Computed values

formula; space group; case; theory; remark; result
reaction Rh(hfac)(CO)2* → Rh(CF3C(O)CC(CF3)O)(CO)2* + H* on Rh(211) precovered with 5.6 NH per nm²; -; 1.78 nm² cell, hfac: hexafluoroacetylacetonate; rev-vdW-DF2; this method missed its lab check on clean surfaces' barriers; "ETS − EIS, with the adsorbed reactant as initial state 1.18 eV; ETS relative to the gas-phase reactant -1.41 eV"
amorphous In-Ga-Zn oxide (In:Ga:Zn = 1:2:1); -; "O atom (bonded to 1 In, 1 Ga and 1 Zn; 3.72 Å from the defect) at interstitial H (charge +1; as a hydroxyl; nearest metals Ga at 2.4 Å, Ga at 2.5 Å, Zn at 2.9 Å, In at 3.1 Å and Ga at 3.2 Å)"; HSE06 on r2SCAN geometries; "such values missed their lab check; a learned potential made the glass"; ¹⁷O C_Q 6.36 MHz
non-crystalline In–Ga–Zn oxide with [In]:[Ga]:[Zn] = 1:4:1; -; Ga atom (bonded to 6 O at 1.91 to 2.19 Å), pristine, quenched model 6; r2SCAN with semicore states; "such values missed their lab check; a learned potential made the glass"; NQCC C_Q for Ga-71 18.9 MHz
pristine (110) surface of rutile TiO2; -; ordered monolayer of the carboxylic acid C13H26O2 (R-COOH → RCOO* + H*, R = dodecyl, H* on a surface anion), packing density 3.49 molecules/nm², 2 per supercell; BEEF-vdW on rev-vdW-DF2 geometries; "this kind of calculation missed its lab check; sensitive to the slab's thickness; such changes were mostly too negative"; work function change upon coating (vacuum level shift, no band bending) -1.19 eV
amorphous InGaZnO4 with a surface OH density of 6.9 nm⁻²; -; "band of the Ga-F stretch of F bonded to Ga and W (mixed with the Zn-O stretch of OH bonded to two Zn; one mode per cell) at the reacting site after the step O-H* + WF6 → O-WF5* + HF, lateral cell size 1.2 nm²"; DFT (PBEsol); "not checked against measurements; one small patch, and a learned potential made the glass; the product may have lower forms; less sure, as it couples to atoms that were held"; absolute IR intensity A per cell (E-field perpendicular to the surface) 4.1 km/mol
beta-gallium(III) oxide; C2/m, no. 12; (Fe_Ga + Ca_Ga) complex, energetically preferred configuration in each charge state; r2SCAN meta-GGA; not checked against measurements; "trap level Et − Ev (+/0) 0.53 eV; pressure derivative of the (+1/0) level position above the valence-band maximum 20 meV/GPa; d[EC − ε(+1/0)]/dP 25 meV/GPa"
α-quartz germania; -; point defect N_O, total spin moment of 1 μB in the 0 charge state and 0 μB in the -1 charge state; r2SCAN meta-GGA; such values missed their lab check; emission linewidth at 0 K for hole capture by the -1 charge state 0.52 eV
initially bare Ru(10-10), after adsorbing 6.5 F per nm²; -; 0.92 nm² cell; RPBE//r2SCAN+rVV10; "its electronic state is in doubt; r2SCAN+rVV10 missed its lab check on level shifts; r2SCAN+rVV10's magnetism here may be an artefact"; "WF 6.12 eV; ΔWF vs. unmodified surface 1.55 eV"
vacant Ga site near the interface of pseudomorphic Al0.5Ga0.5N on GaN(0001); -; d = 1.6 Å from interface 1 into Al0.5Ga0.5N, the Ga face (0001) of GaN against Al0.5Ga0.5N, 4-fold N coordination; TASK; "one site in one model; one charge is only metastable; the defect moves or rebonds away from this site; a broken-symmetry spin state; the same calculation in HSE06 missed its lab check"; energy of the +2/+1 transition level relative to the valence-band edge of GaN -0.41 eV
titanium disilicide; Cmcm, no. 63; randomly located oxygen interstitial defects (O_i), 6.1 defects per 100 lattice sites; LDA on PBEsol geometries; the interstitials may not be on their most stable site; change in energy per interstitial if begun instead on the site that a later DFT search found -0.11 eV
Si0.5Ge0.5(100)-(2×1), with one Cl on each dimer atom; -; recoil ejection of SiCl from the surface, kick along the outward normal to the group SiCl as a whole, which has 2 Si-Si and 1 Si-Ge bonds to the surface and whose Si lies 2.10 Å below the highest atom, 1.22 nm² cell at 0 K; r2SCAN meta-GGA; Bader's method divides the host's own bonds unreliably; "q_Bader of the kicked Si (before the kick) 0.76 e; avg. Bader charge (bonded Ge neighbors, pre-kick) 0.30 e; avg. Bader charge (bonded Si neighbors, pre-kick) 0.23 e"
Re; P63/mmc; free-standing 0.74 nm diameter [0001] nanowire, 13 atoms per repeat; r2SCAN meta-GGA; "this method missed its lab check on elements' work functions; magnetic here, unlike the bulk, perhaps spuriously"; work function Φ 4.43 eV